First-principles data

Crystal & Space group & System & Theory & Remark & Computed band-gap energy [eV] \\
\hline
Ge$_{3}$Se$_{4}$ & C2/m & (010) plane strained biaxially by +1.6% & HSE & - & 0.0 \\
Sc$_{5}$GeSeS$_{4}$ & C2/m & (010) plane strained biaxially by +3.6% & HSE & - & 0.0 \\
rhombohedral BaBiO3 & R-3 & - & GGA-PBEsol & doubtful: the gap is so narrow that the bands may be crossed or inverted & 0.1 \\
Ca$_{8}$Co intermetallic & Fm$\bar{3}$m & uniaxial ε_[110] = +1.5%, ε$_{⊥}$ = 0 & HSE12s & - & 0.0 \\